Calculated properties

TiO2 in the rutile structure with Mg on 1 of the Ti sites and 1 O site left vacant in 8 formula units, lowest-energy config. found, fully strained (110) epi film on IrO2, SG P1; DFT-LDA (remark: not checked against measurements; for one orientation of the dopants; the film keeps a shear from its dopants' order); imposed in-plane lattice strain via the basal cell edge (+ = tensile): -2.74 %; in-plane lattice-mismatch strain via c (negative if compressive): 6.35 %
TiO2 in the rutile structure with Sc on 2 of the Ti sites and 1 O site left vacant in 8 formula units, pseudomorphic (110) film on SnO2, lowest-energy arrangement identified, monoclinic Cm; r2SCAN+rVV10 (remark: not checked against measurements; for one orientation of the dopants; the film keeps a shear from its dopants' order); imposed in-plane lattice strain via the basal cell edge (+ = tensile): 2.37 %; in-plane lattice-mismatch strain via c (negative if compressive): 4.79 %
TiO2 in the rutile structure with Al on 2 of the Ti sites and 1 O site left vacant in 8 formula units, lowest arrangement found, (110) film strained 50% of the way to the lattice of SnO2, space group P1; r2SCAN+rVV10 (remark: not checked against measurements; the film keeps a shear from its dopants' order); imposed in-plane lattice strain via the basal cell edge (+ = tensile): 2.35 %; in-plane lattice-mismatch strain via c (negative if compressive): 4.19 %
rutile TiO2 with 1 Mg for Ti and 1 O vacancy in 8 formula units, lowest arrangement found, (101) film clamped to the lattice of MoO2, space group P1; DFT-LDA (remark: not checked against measurements; for one orientation of the dopants; the film keeps a shear from its dopants' order); imposed in-plane lattice strain via the basal cell edge (+ = tensile): 5.46 %; in-plane lattice-mismatch strain via c (negative if compressive): -6.57 %
TiO2 in the rutile structure with La on 2 of the Ti sites and 1 O site left vacant in 8 formula units, lowest-energy config. found, fully strained (110) epi film on SnO2, SG P1; GGA-PBEsol (remark: not checked against measurements; the rutile cell is probably only metastable; the rutile cell is partly reconstructed; for one orientation of the dopants; the film keeps a shear from its dopants' order); imposed in-plane lattice strain via the basal cell edge (+ = tensile): -5.77 %; in-plane lattice-mismatch strain via c (negative if compressive): 6.65 %